Computed values

* HfZrO4 (Pc), Al on Zr's site next to W on Hf's site, an ordered alloy, in its lowest form at each charge: r²SCAN (remark: its two charges lie on unlike sites or axes; not checked against measurements) (0/-1) level relative to the valence band maximum 3.09 eV, dε(0/-1)/dP, referenced to the VBM 22 meV/GPa, rate of change with pressure of EC − ET for the (0/-1) level -9 meV/GPa
* aqueous conversion of [Ce(H2PO4)2(H2O)6]⁺ (square antiprismatic, doublet, ligand bound by 2 phosphoryl O, protonated at phosphoryl O ×4) to [Ce(H2PO4)2(H2O)5]⁺ (capped trigonal prismatic, doublet, ligand bound by 2 phosphoryl O, protonated at phosphoryl O ×4), balanced by liquid water; ligand, in any protonation state: phosphate: ωB97M-V/SMD//B3LYP-D4 with no outer waters (remark: not checked against measurements) standard free energy change ΔG° at 25 °C 12.0 kJ/mol
* decomposition of adsorbed SiH2Cl2 to adsorbed SiH2Cl and adsorbed Cl on silicon-terminated tetragonal WSi2(112) with 8.0 preadsorbed chlorine atoms per square nanometer, supercell area of 1.24 nm²: optB88-vdW//rev-vdW-DF2 (remark: the same calculation in rev-vdW-DF2 missed its lab check on clean surfaces' barriers; the surface itself rearranges; the layer rearranges into a lower form than its reference; the layer has a lower arrangement that the search missed; the barrier may be too high, as the path starts above the reactants' lowest state; counts from the reactant's rearranged layer; the top may be too high, as its layer is in a higher form than the reactant's; may include a further rebuilding of the surface) ETS − EIS, with the adsorbed reactant as initial state 2.25 eV
* gas-phase dissociation Sc(iPr)Cl2⁺ (rearranged) → Sc(iPr)Cl + Cl⁺: ωB97M-V//ωB97X-D3(BJ) (remark: not checked against measurements) 0 K dissociation energy 10.33 eV
* Mo (Im-3m), Nb randomly substituted for Mo, 12.0 defects per 100 lattice sites: r2SCAN on PBEsol geometries electronic density of states at the Fermi energy, N(EF) 0.49 states/(eV atom)
* GB diffusion of Be in the Σ5 (210)[001] symmetric tilt GB of fcc Rh: GGA-PBEsol (remark: the same calculation in r2SCAN missed its lab check) energy of substitutional Be above the most favourable Be configuration there 0.65 eV, ΔE of the Be interstitial or interstitialcy vs. the most stable Be configuration there 0.00 eV
* amorphous In-Ga-Zn oxide (In:Ga:Zn = 3:1:1), O atom (bonded to 1 In, 1 Ga and 2 Zn; 3.15 Å from the defect) at an O vacancy with one H 3.4 Å away (charge -1; as H on metal; the missing O was bonded to 2 In, 1 Ga and 1 Zn; the metals nearest to the vacant site are In at 1.9 Å, In at 1.9 Å, In at 2.5 Å, Zn at 2.5 Å and Ga at 3.3 Å): r²SCAN (remark: such values missed their lab check; a learned potential made the glass; metals trap two of the electrons, and in HSE06 such forms are almost never as stable as charge +1) ¹⁷O quadrupolar coupling constant C_Q 2.46 MHz, electric field gradient asymmetry parameter 0.27
* the gas-phase protolysis BBr2Cl + HCl → BBrCl2 + HBr: PW6B95-D3(BJ)//ωB97X-D3(BJ) (remark: the same calculation in ωB97M-V missed its lab check on activation energies) 298 K activation enthalpy for the singlet channel measured from the separated-reactant asymptote 79.6 kJ/mol
* reaction HfCl4(AsH3)(g) + e⁻ → HfCl4⁻(g) + AsH3(g): CCSD(T)//ωB97X-D3(BJ) (remark: not checked against measurements) thermodynamic threshold energy at 0 K -0.87 eV
* elementary step cyclo[CH(SiCl3)CHCHCHCH]* → cyclo[CH(SiCl2)CHCHCHCH]* + Cl* on C54-type TiSi2(131) with mixed Si/Ti termination (lattice setting a < b < c): harmonic transition-state theory on r2SCAN+rVV10//rev-vdW-DF2 (remark: the same calculation in rev-vdW-DF2 missed its lab check on barriers) log10 of the forward rate coefficient in s⁻¹ at 200 °C 6.9, log10 of the forward rate coefficient in s⁻¹ at 300 °C 7.9, log10 of the forward rate coefficient in s⁻¹ at 400 °C 8.5, log10 of the backward rate constant in site⁻¹ s⁻¹ at 300 °C and unit coverages -11.0, reactive sticking coefficient at 300 °C (log10) 0.0
* CuAu-I ordered InGaAs2, palladium replacing gallium (PdGa), In and Ga in alternate (001) planes (the real alloy is mostly random), charge +1, atom: In with 4 As at 2.63 to 2.67 Å, 4.0 Å from the defect: r2SCAN ΔSCF (remark: such values missed their lab check, which had only other elements; one k-point can split like atoms by about 0.3 eV; less sure, as charge may have moved towards the hole) binding-energy shift of the In 3d photoemission peak from its position in the defect-free material 0.11 eV, ΔEB(In 3d) due to final-state effects (vs. the pristine host) -0.07 eV
* gaseous NbI5, name: niobium pentaiodide: G0W0@ωB97X-D3(BJ)//ωB97X-D3(BJ) (remark: not checked against measurements) binding energy of occupied level 1, counted from the highest, with levels of like energy grouped 8.9 eV, binding energy of occupied level 2, counted from the highest, with levels of like energy grouped 9.3 eV, binding energy of occupied level 3, counted from the highest, with levels of like energy grouped 9.8 eV, binding energy of occupied level 4, counted from the highest, with levels of like energy grouped 10.9 eV, binding energy of occupied level 5, counted from the highest, with levels of like energy grouped 11.1 eV, binding energy of occupied level 6, counted from the highest, with levels of like energy grouped 11.6 eV